Calculated properties

* tetragonal TiSrO3, Pt on the Ti site, charge +1, spin 1/2, about C1 symmetry, nucleus: Sr with 12 O at 2.64 to 2.86 Å, 3.38 Å from the atom with the most spin: hybrid DFT (HSE06) (remark: some of the distortion may be the host's own) CQ(⁸⁷Sr) 8.39 MHz, quadrupolar asymmetry parameter ηQ 0.84, Voronoi atomic spin population ρ 0.001 electrons, integrated p spin density inside the atomic PAW sphere 0.001 electrons
* Ag at the (11-22)[1-100] symmetric tilt grain boundary in hcp Ru, substituting for Ru, 1.06 solute atoms per nm²: LAK + Landauer transport (remark: the same calculation in r2SCAN missed its lab check on pure metals' clean boundaries; may not be converged) additional specific resistance due to the solute 0.063 fΩ m², areal resistance 0.456 fΩ m², mean probability of electron backscattering at the interface 43.5 %, ballistic Landauer conductance per unit area 0.9529 ×10¹⁵ S/m²
* gas-phase reaction Zn(C2H5)2 → Zn(C2H5) + C2H5: RPBE//PBE0-D3(BJ) (remark: not checked against measurements) ΔrH(298 K) 232.6 kJ/mol
* HfZrO4 (Pc), Y on Zr's site next to a vacancy of O, on the O site with 1 Hf + 2 Zr neighbours at a mean 2.11 Å, net spin 1 μB at charge 0 and 0 μB at charge -1, in a metastable form at charge -1: hybrid DFT (HSE06) (remark: the pair isn't bound at some charges; the host also self-traps holes; such values missed their lab check) spectral width of the emission at T = 0 K (h⁺ capture, initial q = -1) 0.49 eV
* zincblende ZnS (F-43m), P on the S site, net spin 1 μB at charge 0 and 0 μB at charge -1: HISS (remark: such values missed their lab check) relaxation energy in charge state 0, from the equilibrium geometry of charge state -1 0.51 eV, Huang–Rhys factor on the q = 0 potential energy surface, starting from the q = -1 structure 23, effective phonon energy at charge 0, 0/-1 configuration coordinate 20 meV, relaxation energy in charge state -1, from the equilibrium geometry of charge state 0 0.69 eV, Huang–Rhys factor on the q = -1 potential energy surface, starting from the q = 0 structure 22, effective phonon energy at charge -1, 0/-1 configuration coordinate 30 meV
* beta-Si3N4, B in an interstitial position: G₀W₀@r²SCAN + r²SCAN relaxation energies (remark: a lower state may be missing; the guest may have taken a host atom's site; an unsure finite-size correction; the host's gap may be too narrow; not converged with the cell's size; not checked against measurements) trap level Et − Ev (3-/4-) 5.62 eV
* Al(CH3)I2* on Al-terminated D0₂₃ (tI16) ZrAl3(110): r²SCAN+rVV10//rev-vdW-DF2 (remark: the same calculation in rev-vdW-DF2 missed its lab check on binding energies; some starts fell apart, so it may be short-lived) harmonic free energy of adsorption at 10 Pa and 200 °C -0.67 eV, harmonic free energy of adsorption at 10 Pa and 300 °C -0.39 eV, harmonic free energy of adsorption at 10 Pa and 400 °C -0.11 eV
* the reaction CH3CH2I* → CH2CH2I* + H* on Rh(111) precovered with 5.0 I per nm², 1.01 nm² cell: rev-vdW-DF2 (remark: this method missed its lab check on clean surfaces' barriers) activation energy from the adsorbed reactant 1.10 eV, transition-state energy relative to the gas-phase reactant 0.54 eV, change in apparent activation energy relative to the clean surface, both measured from the gas phase 1.69 eV
* CoCp2 adsorbed on α-cristobalite SiO2(101) with 4.9 F per nm², coverage 0.61 per nm², intact: ωB97M-V//r²SCAN+rVV10 (remark: not checked against measurements) Ead (negative values indicate attraction to the surface) -0.50 eV
* amorphous In-Ga-Zn oxide (In:Ga:Zn = 3:2:1), O atom (bonded to 1 In, 1 Ga and 1 Zn at 1.86 to 2.11 Å), defect-free, quenched sample 3: DFT (r2SCAN) (remark: such values missed their lab check; a learned potential made the glass) C_Q(¹⁷O) 6.76 MHz, ηQ 0.50
* baddeleyite-type HfO2, In on the Hf site next to Nb on the Hf site, in its lowest form at each charge: hybrid DFT (HSE06) (remark: the supercell may bias an open shell's anisotropy; not checked against measurements) change in formation energy per unit tensile biaxial strain in the (001) plane for charge state +1 with the Fermi level at the valence band maximum 48 meV/%, dE_f/dε (uniaxial stress ∥ [100], tensile ε > 0, q = +1, EF = E_VBM) 25 meV/%
* GaAs, N in an interstitial position, charge -1, Cs symmetry, local vibrational mode: the highest of 3: HSE06 at r²SCAN's lattice harmonic mode frequency ω (64-site supercell, Brillouin zone sampled at one point) 823 cm-1
* reaction Ti(N(CH3)2)2Cl2* + SiI3* → Ti(N(CH3)2)2Cl* + SiClI3* on Si/Ti-terminated C54-TiSi2(131) (axes a < b < c): RPBE//rev-vdW-DF2 (remark: close to its periodic image, so may depend on the cell's size; the barrier may be far too high, as the top wasn't joined to the reactant; no saddle, as the path falls straight to the products; a reactant or product has no intact minimum) barrier along the proposed path, relative to the separately adsorbed reactants 1.43 eV
* Si, substitutional B next to substitutional Te, charge 0, spin 1/2, about Cs symmetry, nucleus: Si with 4 Si at 2.36 Å, 8.13 Å from the atom with the most spin: hybrid DFT (HSE06) (remark: the cell is far too small for this state; sensitive to the k-mesh; the isotropic part lacks core polarization) isotropic hyperfine interaction with the ²⁹Si nucleus -18.5 MHz, ²⁹Si anisotropic HFCC A_aniso (A∥ = A_iso + 2A_aniso) -0.20 MHz
* gas-phase dissociation YPhCl2⁻ (rearranged) → YPhCl + Cl⁻: ωB97M-V//ωB97X-D3(BJ) (remark: not checked against measurements) reaction energy for dissociation at 0 K 2.99 eV
* Si0.5Ge0.5(100)-(2×1):Cl (one Cl per dimer atom), etch step (*Ge)(*Si)GeCl2 + HCl(g) → (*Ge)GeCl3 + *SiH (HCl breaking the Ge-Si back bond; once the site has reacted with 1 HCl), at the Ge that starts bonded to Cl at 2.17, Cl at 2.18, Si at 2.41 and Ge at 2.45 Å, whose 2.41 Å bond breaks, 1.22 nm² cell: HSE06-D3(BJ)//r²SCAN+rVV10 with a CCSD(T) cluster correction (remark: r2SCAN+rVV10 missed its lab check on barriers; a lower path may exist; includes the strain of a crowded layer; one random arrangement of the alloy) intrinsic activation barrier (referenced to the adsorbed reactants) 2.32 eV, relative TS energy (separated reactants = 0) 2.15 eV, reverse barrier 2.41 eV, overall energy barrier (largest rise from any state to a later one) 2.32 eV
* interstitial O near the a-HfO2/a-Al2O3 interface, 3.2 Å into the amorphous HfO2 from interface 2, bonded to 1 Al + 1 Hf + 1 O at charge +2, bonded to 1 Al + 2 Hf at charge -2: hybrid DFT (HSE06) (remark: one site in one model) net spin moment of the cell at charge -1 1 Bohr magnetons, length of the shortest bond formed by the O atom, with Hf, charge state -1 2.118 Å, IAO charge of the O atom, charge state -1 -0.47 e, peak single-atom spin from Hirshfeld population analysis, on O, in the -1 charge state 0.75 Bohr magnetons
* GaN, S on the N site next to Sc on the Ga site, charge +1, C3v symmetry: DFT (r2SCAN) interatomic distance d_S–Ga from the defect S, averaged over 3 adjacent Ga atoms 2.246 Å, total spin magnetic moment 0 Bohr magnetons
* ZrO2:Ga (Pca2₁, 12.5% cation-site substitution, 3.12% of O sites vacant for charge balance), (111) film at +2% biaxial strain, one quasi-random Zr28Ga4O62 cell, uniform polarization reversal with oxygen crossing the cation planes, through Pbcm: DFT-PBEsol (remark: not checked against measurements; the polar phase is strongly distorted; includes an atom's hop to another site) ferroelectric switching barrier 132.7 meV per formula unit, total energy change on polarization reversal with the dopant configuration frozen 9.7 meV per formula unit, half the switched polarization along c 81.9 μC cm⁻²
* amorphous In-Zn oxide (In:Zn = 2:1), In atom (bonded to 6 O; 3.80 Å from the defect) (the higher in shift of 2 such) at an O vacancy holding one H (charge +1; as H on metal; the missing O was bonded to 3 In; nearest metals In at 2.0 Å, In at 2.3 Å, In at 3.4 Å, In at 3.6 Å and In at 3.8 Å): DFT (r2SCAN) (remark: not checked against measurements; a learned potential made the glass; without the cell's charged background, about 0.2 eV higher per unit of positive charge; with the core hole its sign may differ) initial-state indium 1s core-electron binding energy minus its mean value in the film without defects 0.13 eV, initial-state chemical shift of the In 1s XPS binding energy from the same atom's defect-free value -0.02 eV
* a-In-Ga-O (cation ratio In:Ga = 1:1), O atom (neighbours In at 2.04 Å (which has 5 O), In at 2.06 Å (6 O), In at 2.10 Å (5 O); 2.69 Å from the defect) at an O vacancy (charge 0; the missing O was bonded to 3 In and 1 Ga; nearest metals In at 1.7 Å, Ga at 1.8 Å, In at 2.2 Å, In at 2.6 Å and Ga at 3.0 Å): r²SCAN ΔSCF (remark: not checked against measurements; a learned potential made the glass) core-electron binding energy shift ΔCEBE of O 1s from the O mean in the defect-free film -0.61 eV
* Ta4N5 (I4/m), La on the Ta site, rich limits set by the pure elements or spontaneous vacancies, ignoring other compounds: RPBE on r²SCAN geometries (remark: not checked against measurements) dissolution energy of La from bulk La (Ta-rich) 2.25 eV, dissolution energy of La from bulk La (N-rich) 0.49 eV
* Ru60Al15O25 in amorphous form, melt-quenched: DFT-PBEsol (remark: its elements have begun to separate, so it may depend on the cell's size; a learned potential made the glass) typical distance from each Al atom to its closest Al neighbor 2.80 Å, typical Al→O NN distance 1.78 Å, typical Al→Ru NN distance 2.92 Å, typical distance from each O atom to its closest O neighbor 2.52 Å, typical O→Ru NN distance 2.16 Å, typical distance from each Ru atom to its closest Ru neighbor 2.48 Å
* Si dangling bond (backed by two N and one O) with the Si replaced by As, near the Si4O5N2/Si(001) interface, 1.9 Å into the amorphous Si4O5N2 from interface 1: HISS (remark: one site in one model; not checked against measurements) passivation reaction energy (negative if exothermic) exchanging atoms with grey As and Si (Fermi level at mid-gap of Si) 2.04 eV